AlI(ads) on Cu(111) by r2SCAN+rVV10//rev-vdW-DF2 (remark: the same calculation in rev-vdW-DF2 missed its lab check) => E_ad (negative = bound) -2.72 eV, formation energy, ΔE_form, using solid Al, HI gas and H2 gas as references -1.86 eV
quartz (O2Si) [P3221, #154], nearest-neighbor H_i–C_Si pair, net charge -1 e by r²SCAN (remark: such values missed their lab check) => initial-state O 1s core-level binding energy shift relative to the pristine crystal, averaged over 2 atoms at 1.7 Å from the defect center (lower value of 2 inequivalent site types at that distance) -0.66 eV, initial-state O 1s core-level shift (CLS, binding-energy scale) from pristine bulk for one atom in the shell 1.7 Å from the defect center, higher in value of the shell's 2 site classes -0.55 eV, initial-state O 1s core-level binding energy shift relative to the pristine crystal for an atom 2.2 Å from the defect center -3.98 eV, initial-state Si 2p core-level binding energy shift relative to the pristine crystal for an atom 2.8 Å from the defect center -0.57 eV, Si 2p ΔBE (initial state, defective minus perfect crystal, 2-atom average at 3.0 Å from the defect center) -0.63 eV, initial-state Si 2p core-level binding energy shift relative to the pristine crystal for an atom 3.1 Å from the defect center -2.38 eV
gas-phase dissociative electron attachment e⁻ + NbCl4(SMe) → NbCl4 + SMe⁻ by ωB97M-V//ωB97X-D3(BJ) (remark: not checked against measurements) => thermodynamic energy threshold E_thr at 0 K 0.09 eV
SiO2/4H-SiC stack with (0001) and (000-1) interfaces (model 4), C atom (bonded to 1 C at 1.53 Å and 3 Si at 1.90 to 1.93 Å; 1.2 Å from the defect's centre; 1.3 Å into the 4H-SiC from the interface at the Si face (0001) of 4H-SiC) at a regular C-C bond with added H (charge 0; spin moment 1 μB; 1.0 Å into the 4H-SiC from the interface at the Si face (0001) of 4H-SiC) in a stack by PBEsol ΔSCF on HSE06 geometries (remark: atoms' shifts narrowly missed their lab check; one small model of the interface; the mean of any spin-split line; the passivant doesn't stay bonded at the defect; the named bond stays whole, and another breaks) => C 1s CLS vs. the same atom with the defect absent 0.09 eV
8-formula-unit anatase TiO2 cell containing 1 Bi_Ti and 1 F_O, lowest-energy arrangement identified, zero stress, space group Cm (No. 8) by DD-PBE0 on r2SCAN+rVV10 geometries (remark: not checked against measurements; functionals give different space groups) => calculated VBM–CBM gap 2.89 eV
clean α-Al2O3(0001) surface, C atom (in C2H6N; bonded to 3 H and N; one of 2 alike) of reacted SiMe2(NMe2)2 (split into C4H12NSi (on Al and O) and C2H6N (on Al)), 0.73 nm⁻² coverage by HSE06 ΔSCF on r2SCAN+rVV10 geometries (remark: not checked against measurements; other products may be lower) => C 1s photoemission peak shift on the binding-energy scale, taking C coordinated to 3 H and one N in vapor-phase SiMe2(NMe2)2 as zero -1.14 eV
isolated Zr atom on suspended pristine graphene by rev-vdW-DF2 on r2SCAN+rVV10 geometries (remark: the same calculation in r2SCAN+rVV10 missed its lab check) => adsorption energy at the most stable site, relative to the isolated atom (positive = bound) 2.15 eV, transition-state energy relative to the isolated atom, for passage through the sheet 4.62 eV
amorphous In-Ga oxide (In:Ga = 1:1), In atom (neighbours O at 2.10, 2.12, 2.23, 2.23, 2.24, 2.40 and 2.60 Å; nearest metal Ga at 3.00 Å; 4.77 Å from the defect) at an O vacancy (charge +1; the missing O was bonded to 3 In and 1 Ga; nearest metals Ga at 2.1 Å, In at 2.1 Å, In at 2.3 Å, In at 2.5 Å and Ga at 3.3 Å) by HSE06 on r2SCAN geometries (remark: a learned potential made the glass; this form is never the stable one in HSE06) => s-projected atomic spin population (PAW sphere) 0.004 electrons, spin-up minus spin-down p occupancy of the atom's PAW sphere 0.002 electrons, spin-up minus spin-down d occupation in the atom's PAW sphere 0.000 electrons
reaction Ti(N(CH3)2)(NH)* → Ti(N(CH3)2)* + NH* on N/Ti-terminated TiN(100) by harmonic transition-state theory on rev-vdW-DF2 (remark: this method missed its lab check on barriers; the saddle has no imaginary mode on a rigid slab) => base-10 logarithm of the forward reaction rate constant in s⁻¹ at 200 °C -15.8, base-10 logarithm of the forward reaction rate constant in s⁻¹ at 300 °C -10.8, base-10 logarithm of the forward reaction rate constant in s⁻¹ at 400 °C -7.3, log10(k_rev/s⁻¹) at 300 °C, per site at unit coverages 10.3
pristine (-111) facet of m-HfO2, one impact of a neutral 5 eV F atom, 0° off-normal, 0 K slab, initial line of flight 0.80 Å from O (z = 1.2 Å) and 1.59 Å from Hf (z = 1.2 Å), depth z positive into the slab from the outermost host atom by r2SCAN molecular dynamics (remark: one trajectory, not a mean) => projectile depth at 1.2 fs -2.46 angstrom, projectile depth at 9.8 fs -1.83 angstrom, projectile depth at 18.2 fs -1.20 angstrom, projectile depth at 26.6 fs -0.57 angstrom, projectile depth at 35.6 fs 0.05 angstrom, projectile depth at 41.1 fs 0.27 angstrom
polar o-ZrO2 with 3.12% of the cations replaced by Sn, σ = 0, Zr31SnO64 SQS (one configuration), homogeneous P reversal through P4_2/nmc by r2SCAN+rVV10 => V/N_cation at the transition state 33.99 Å³, calculated VBM–CBM gap (at the transition state) 4.49 eV
gas-phase reaction CH3N(CH3)CH2CHNCH3 → CH3N(CH3)CH2CHN + CH3 by optB88-vdW//PBE0-D3(BJ) (remark: not checked against measurements) => reaction enthalpy at 298 K 292.2 kJ mol⁻¹
a-InGaZnO4 at a low density of 4.75 g/cm³, O atom (neighbours Zn at 1.90 Å (which has 4 O), Zn at 1.93 Å (4 O), In at 2.08 Å (4 O)), pristine, quenched model 3, 1 eV broadening, energies calibrated against the measured ZnO peak by LAK with a full core hole on r2SCAN geometries (remark: such values missed their lab check; a learned potential made the glass) => O K-edge absorption onset at a cross section of 0.25 Mb 531.08 eV, centroid energy of the O K-edge absorption spectrum between 528 and 548 eV 538.30 eV, E_peak (O K-edge XAS, peak 1 of 3) 534.0 eV, O K-edge NEXAFS peak energy (2nd peak out of 3) 542.2 eV, O K-edge absorption peak energy (3rd of 3 peaks) 546.9 eV
gas-phase dissociation MoCp2H2 → MoCp2H + H by B2GP-PLYP-D3(BJ)//ωB97X-D3(BJ) (remark: not checked against measurements) => ΔE_diss(0 K) 2.88 eV
Be2Nb3 [P4/mbm, #127] by r²SCAN (remark: not checked against measurements) => λ_ep 0.738, λ_tr (∥ a) 0.734, λ_tr,c 0.760, logarithmic average phonon frequency ω_log 19.2 meV
aqueous reaction HF + H16Si10 (SMILES [SiH2]1[SiH]2[SiH2][SiH]3[SiH2][SiH]1[SiH2][SiH]([SiH2]2)[SiH2]3) → H17FSi10 (SMILES F[SiH]1[SiH2][SiH]2[SiH2][SiH]([SiH3])[SiH2][SiH]([SiH2]1)[SiH2]2), pure water as a continuum only, non-dissociated solutes at 1 mol/L by ωB97M-V/C-PCM//B3LYP-D4 (remark: checked against only a few measurements) => free energy of reaction ΔG_r (T = 25 °C) -55.8 kJ mol⁻¹
bare Ru(0001), reaction Ru(tmm)(CO)3 → Ru(tmm)(CO)2* + CO* (Ru(tmm)(CO)3 = tricarbonyl(trimethylenemethane)ruthenium) at a full inhibitor layer of benzotriazole (bound by benzotriazole → C6H5N3*; 1.9 per nm²), less one molecule per cell,, 1.57 nm² cell by optB88-vdW//r2SCAN+rVV10 (remark: not checked against measurements) => apparent activation energy relative to the separated reactants -2.92 eV, transition-state energy difference between the inhibited and uninhibited surfaces (inhibited − uninhibited, each at its best site) 0.23 eV, reaction energy before product desorption, relative to the separated reactants -3.10 eV
Cu(acac)2 adsorbed on Al-terminated θ-CuAl2(001) precovered with 1.6 CH3CH(CH2)CH3 per nm², 1.83 nm² cell, acac: acetylacetonate by rev-vdW-DF2 (remark: a bond is so stretched that an adsorbate may be little more than its pieces; the layer rearranges into a lower form than its reference; a pose with a barely broken bond is lower; an adsorbed state may be short-lived; it may split as it lands) => r(Cu–O) within the adsorbate 1.99 angstrom
amorphous 1:1:2 indium-gallium-zinc oxide, H atom (neighbours Zn at 1.72 Å (which has 3 O), In at 2.02 Å (5 O); nearest O at 2.49 and 2.64 Å) at an O vacancy holding one H (charge -1; as H on metal; the missing O was bonded to 2 In and 2 Zn; nearest metals In at 1.7 Å, Zn at 1.9 Å, Zn at 2.0 Å, Zn at 2.6 Å and Zn at 3.3 Å) by LAK on r2SCAN geometries (remark: such values missed their lab check, which had only other elements; a learned potential made the glass; it may ionize in a larger cell; metals trap two of the electrons, and in HSE06 such forms are almost never as stable as charge +1; includes a lasting rearrangement of the glass) => NQCC C_Q for ²H 0.058 MHz, η (EFG) 0.15
Hf(NH)I3*-to-Hf(HI)NI2* step over the Hf/N-terminated HfN(100) facet by r2SCAN+rVV10//rev-vdW-DF2 (remark: this method puts whole depositions too far uphill; the program warned about an electronic state) => reaction energy for separately adsorbed reactants and products 3.26 eV
diamond cubic Si [Fd-3m], interstitial C next to interstitial H, charge 0, C1 symmetry, local vibrational mode: the 3rd highest of 7, a bend or wag of H across its bond to C by RPBE at r2SCAN's lattice => harmonic frequency calculated in the 64-atom host supercell with one k-point 903 cm⁻¹
gas-phase reaction [Ag(Me-amd)]2 → 2 Ag(Me-amd), Me-amd: N,N'-dimethylacetamidinato by a collision-limit estimate on ωB97M(2)//PBE0-D3(BJ) (remark: not checked against measurements) => log10 k_∞ (s⁻¹), upper bound, 200 °C -13.4, log10 k_∞ (s⁻¹), upper bound, 300 °C -7.4, log10 k_∞ (s⁻¹), upper bound, 400 °C -3.1
electron-impact ion-pair formation from gas-phase Mo(NH2)2 yielding Mo(NH2)⁺ and NH2⁻ by B2GP-PLYP-D3(BJ)//ωB97X-D3(BJ) (remark: not checked against measurements) => thermodynamic energy threshold E_thr at 0 K 9.75 eV
the gas-phase dissociative electron attachment e⁻ + GeF4(NHMe2) → GeF3(NHMe2) + F⁻ by PBE0-D3(BJ)//ωB97X-D3(BJ) (remark: not checked against measurements) => thermodynamic energy threshold E_thr at 0 K 1.89 eV
gas-phase reaction [InCl2(OH)]2 → 2 InCl2(OH) by ωB97M(2)//PBE0-D3(BJ) (remark: not checked against measurements) => dissociation enthalpy at 298 K 223.8 kJ mol⁻¹
amorphous Al2O3 film on amorphous InGa3Zn2O8, mean line of the regular O atoms inside the amorphous Al2O3 in a stack by r2SCAN ΔSCF on HSE06 geometries (remark: one small model of the interface; includes this model's interface dipole) => O 1s binding energy relative to the valence band maximum of amorphous InGa3Zn2O8, calibrated to one measured peak 529.07 eV
the gas-phase ion-pair formation e⁻ + CF3CH2CHF2 → CHF2CH2⁺ (rearranged) + CF3⁻ + e⁻, parent molecule: 1,1,1,3,3-pentafluoropropane by B2GP-PLYP-D3(BJ)//ωB97X-D3(BJ) (remark: not checked against measurements) => thermodynamic energy threshold E_thr at 0 K 10.06 eV
NiAl [Pm-3m], (401) surface, unreconstructed, vicinal to Al-ended (100), second lowest-energy edge termination in PBEsol at midway chemical potentials, whose least coordinated atom is Al with 6 neighbours, with 0.5 more Al atoms per period than the crystal and its terraces would have by r2SCAN+rVV10 on rescaled PBEsol geometries (remark: not checked against measurements; may include a rearrangement that the flat terrace's cell can't make) => surface energy σ (chemical potentials midway between the pure elements' limits) 2.56 J/m^2
fluorine interstitial (F_i) in a-In-Ga-Zn-O with In:Ga:Zn = 1:1:4, fluoride site at q = -1, F–Zn bond lengths 1.96 and 2.03 Å, Fermi level at the CBM, referenced to ½F2 by HSE06 (relaxed in HSE06) (remark: a learned potential made the glass; not checked against measurements; one site in one model) => energy of formation for charge state -1 -3.14 eV
CH2NH2 adsorbed on Si-terminated NiSi2(111) by r2SCAN+rVV10//rev-vdW-DF2 (remark: the same calculation in rev-vdW-DF2 missed its lab check) => E_form (ref. CH4(g), NH3(g), H2(g)) 0.58 eV
pseudomorphic Ag overlayer on W(110) at 1 ML coverage by RPBE (remark: the clean slab's structure differs between functionals; the added element's arrangement is assumed) => workfunction 4.26 eV
tetragonal BaTiO3 [P4mm], H on O's site, on the 1b site with 2 Ti neighbours at a mean 2.05 Å by r2SCAN with HSE06 band edges (remark: the perfect host is probably unstable at 0 K; a further charge may be stable; this method missed its lab check) => most positive stable charge state 1 e, lowest charge state that is stable 0.00 e